Relaxed structures from a DFT study of P on Si's site next to Y on Hf's site in HfSiO4 (I41/amd)

They can include metastable forms, forms that only their symmetry keeps from distorting, and reference structures, such as a clean host or a free molecule. Many lattices were held, and may come from another functional. Learned potentials proposed many of the starting structures, and made any amorphous part.

A supercell with the defect (29 Hf, 120 O, 1 P, 29 Si and 1 Y atoms, charge +1, net moment 1 μB), relaxed in HSE06:
180
Lattice="9.8718 3.2906 8.9562 3.2906 -9.8718 -8.9562 -3.2906 9.8718 -8.9562" pbc="T T T"
O -0.01 0.432 -16.754
Si 0 1.645 -15.674
O 1.197 -1.642 -15.261
O 1.214 1.647 -14.594
Hf 3.284 1.646 -14.18
O 3.269 -0.433 -13.766
O 0.009 3.722 -13.094
Si 3.288 -1.651 -12.687
Hf -0.002 1.643 -12.688
O 2.097 -4.942 -12.277
O 2.076 1.635 -12.279
O 4.505 1.623 -12.278
O 2.081 -1.657 -11.599
O 4.52 -1.652 -11.624
Si 3.316 -4.944 -11.202
Si 3.288 1.602 -11.204
Hf -0.01 4.932 -11.194
O 0.003 0.433 -10.785
O 6.573 0.434 -10.811
O 0.003 2.861 -10.781
O 6.567 2.864 -10.792
O 3.32 -6.157 -10.124
O 3.321 -3.73 -10.124
O 3.288 0.395 -10.12
O 3.29 2.811 -10.115
Hf 3.295 -8.228 -9.703
Hf 3.279 -1.672 -9.703
Si 0.001 1.645 -9.702
Si 6.564 1.642 -9.716
Hf 3.292 4.813 -9.68
O 1.213 -1.656 -9.283
O 5.37 -1.651 -9.295
O -1.21 4.945 -9.289
O 1.217 4.931 -9.296
O 5.368 4.937 -9.295
O 5.389 -4.934 -8.632
O 1.215 1.632 -8.622
O 5.353 1.627 -8.633
O 7.772 1.642 -8.631
O -1.278 8.228 -8.624
Hf 3.327 -4.948 -8.215
Si 6.58 -1.646 -8.209
Hf 3.283 1.587 -8.203
Si 0.004 4.938 -8.208
Si 6.582 4.942 -8.209
O 3.295 6.043 -7.859
O 3.299 -7.014 -7.799
O 3.296 -2.88 -7.798
O 3.286 -0.464 -7.799
O 3.294 3.642 -7.788
O 6.582 -2.859 -7.131
O 6.577 -0.433 -7.131
O 0.011 3.722 -7.131
O 6.575 3.721 -7.138
O -0.001 6.148 -7.121
O 6.588 6.149 -7.12
Hf 6.594 -4.941 -6.722
Si 3.287 -1.672 -6.714
Hf -0.002 1.643 -6.716
Hf 6.57 1.65 -6.721
Si 3.296 4.886 -6.735
Hf -0.056 8.222 -6.708
O 2.094 -4.94 -6.301
O 4.522 -4.94 -6.302
O 2.073 1.61 -6.301
O 4.503 1.609 -6.302
O 8.643 1.647 -6.304
O 2.087 8.228 -6.127
O 4.494 8.229 -6.128
O 2.072 -1.661 -5.633
O 4.502 -1.659 -5.639
O 8.66 -1.638 -5.643
O 2.088 4.921 -5.644
O 4.504 4.919 -5.642
O 8.659 4.936 -5.637
Hf 6.582 -1.646 -5.265
Si 3.309 -4.939 -5.22
Si 3.288 1.618 -5.225
Si 9.856 1.65 -5.222
Hf 0.009 4.93 -5.231
Hf 6.588 4.936 -5.228
P 3.29 8.229 -5.181
O 6.588 -6.144 -4.805
O 6.583 -3.709 -4.8
O -0.007 0.431 -4.811
O 6.579 0.425 -4.803
O 0.013 2.859 -4.813
O 6.572 2.86 -4.824
O -0.019 7.009 -4.814
O 6.6 7.015 -4.811
O 3.289 2.843 -4.152
O 3.293 7.049 -4.187
O 3.288 9.41 -4.187
O 3.302 -3.726 -4.14
O 9.867 -3.703 -4.133
O 3.288 0.417 -4.133
O 9.868 0.436 -4.143
O 9.87 2.863 -4.144
Hf 3.299 4.885 -3.753
Si 6.584 -4.928 -3.728
Hf 3.256 -1.652 -3.73
Hf 9.907 -1.632 -3.732
Si 0.005 1.646 -3.732
Si 6.578 1.655 -3.733
Si 6.579 8.231 -3.731
O 1.195 -1.64 -3.319
O 5.347 -1.623 -3.337
O 7.816 -1.618 -3.339
O 1.233 4.939 -3.335
O 5.366 4.95 -3.331
O 7.795 4.941 -3.325
O 5.361 1.665 -2.656
O 7.796 1.668 -2.658
O 5.349 8.232 -2.666
O 5.374 -4.944 -2.636
O 7.794 -4.942 -2.635
O 1.218 1.639 -2.65
O 7.788 8.235 -2.644
Si 6.582 -1.518 -2.326
Hf 9.886 -4.918 -2.233
Hf 3.292 1.632 -2.23
Hf 9.868 1.65 -2.237
Si 6.58 4.954 -2.247
Hf 3.289 8.227 -2.192
O 3.298 6.149 -1.857
O 3.271 -2.861 -1.828
O 9.889 -2.849 -1.825
O 3.271 -0.44 -1.819
O 9.894 -0.429 -1.823
O 3.298 3.722 -1.842
O 6.582 -2.898 -1.351
O 6.582 -0.377 -1.222
O 6.58 3.747 -1.163
O 6.581 6.173 -1.172
O 6.555 10.306 -1.165
Si 3.306 4.939 -0.763
Si 3.237 -1.652 -0.735
Si 9.927 -1.64 -0.736
Hf 6.58 1.691 -0.734
Hf 6.588 8.241 -0.746
O 11.085 -4.924 -0.336
O 2.077 1.637 -0.329
O 4.5 1.657 -0.338
O 8.659 1.659 -0.34
O 4.499 8.231 -0.338
O 11.151 -1.64 0.332
O 8.66 4.947 0.335
O 4.514 4.953 0.323
O 4.413 -1.675 0.372
O 8.75 -1.667 0.371
Si 3.293 1.642 0.749
Si 9.866 1.642 0.748
Hf 6.587 4.976 0.738
Hf 6.546 11.525 0.742
Y 6.581 -1.611 0.774
O 6.576 0.55 1.151
O 6.578 2.945 1.174
O 6.587 7.037 1.152
O 6.577 9.455 1.157
O 3.298 0.428 1.835
O 9.859 0.427 1.832
O 3.295 2.859 1.829
O 9.865 2.855 1.83
Hf 9.928 -1.647 2.248
Si 6.575 1.726 2.243
Si 6.585 8.244 2.239
O 5.365 4.971 2.656
O 7.799 4.97 2.66
O 5.366 1.689 3.335
O 7.784 1.686 3.333
O 7.8 8.235 3.321
Hf 9.863 1.65 3.73
Si 6.582 4.967 3.731
O 9.888 -0.427 4.144
O 6.577 3.749 4.815
Hf 6.574 1.701 5.212
O 8.639 1.641 5.63
O 8.66 4.943 6.303
Si 9.849 1.649 6.715
O 9.842 2.864 7.792
